First-principles data

r2SCAN meta-GGA run on BaPd2Ga (R-3m, rhombohedral) finished: energy of formation = -0.72 eV per atom
PET-OMat-S (machine-learned potential) run on wurtzite BeTe, at 4 GPa finished: lowest optical phonon at the zone centre (negative if imaginary) = 60.79 cm⁻¹, mean lattice thermal conductivity at 300 K = 73.12 W/(m K), lattice thermal conductivity across the c axis at 300 K = 75.23 W/(m K), lattice thermal conductivity along the c axis at 300 K = 68.89 W/(m K), mean lattice thermal conductivity at 300 K with a single isotope of each element = 122.2 W/(m K)
GFN1-xTB (tight binding) run on Ge13C (I-4m2, tetragonal) finished: volume = 22.5 Å³ per atom
PBEsol+DMFT run on HfTiVN3 (P3m1), -0.8% biaxial strain in the (0001) plane finished: largest lasting moment of a d shell in the paramagnet = 1.419 μB, largest instantaneous moment of a d shell = 2.181 μB, mass enhancement of the quasiparticles = 2.857
vdW-DF2 run on Ni6FeSb (Cmmm, orthorhombic) finished: calculated band gap = 0.00 eV
optB86b-vdW run on V3CuN (Pm-3m, cubic) finished: calculated band gap = 0.00 eV
PBEsol+D3 run on InGaAl2Sb4 (P-4m2), at 3 GPa finished: calculated smallest direct gap = 0.830 eV
rev-vdW-DF2 run on Ta3Ge2Si4 (C222) finished: density of states within about 0.2 eV of the Fermi level = 0.358 states/eV per atom
r2SCAN meta-GGA run on TaMo2 (Cmme, orthorhombic) finished: density = 12.61 g/cm³, mean distance to the nearest neighbour = 2.713 Å, lattice constant a = 3.187 Å, lattice constant b = 4.594 Å, lattice constant c = 13.41 Å, mean distance from the Ta site to its 14 nearest neighbours = 2.994 Å
GLLB-SC run on cinnabar-type HgTe, +1% biaxial strain parallel to (11-20) finished: calculated band gap = 1.48 eV [observed: unstrained HgTe (phase not stated): band gap = 0.0 eV (zero-gap material)]
SevenNet-0 (machine-learned potential) run on WMoGe4 (C2/m) finished: volume = 15.5 Å³ per atom
r2SCAN meta-GGA run on NaLi2GaI4 (I4/mmm, tetragonal) finished: density = 4.036 g/cm³, mean distance to the nearest neighbour = 3.145 Å, lattice constant a = 6.317 Å, lattice constant c = 12.67 Å, mean distance from Na to its 6 nearest neighbours = 3.146 Å, mean distance from Li to its 6 nearest neighbours = 3.161 Å
HSE06+D3(BJ) run on 1T-HfS2 (P-3m1), at 4.5 GPa finished: calculated band gap = 1.32 eV [observed: HfS2 (P-3m1) at ambient pressure: band gap = 1.96 eV (indirect)]
DFT (PBEsol) run on K2CdO2 (I4/mmm, tetragonal) finished: lowest optical phonon at the zone centre (negative if imaginary) = 80.52 cm⁻¹
HSE06 hybrid DFT run on CaZn3Al (I4mm, tetragonal) finished: calculated band gap = 0.00 eV
DFT-LDA run on D022 NbAl3 (I4/mmm, tetragonal), -1.5% strain applied along the [100] axis finished: lowest optical phonon at the zone centre (negative if imaginary) = 175.2 cm⁻¹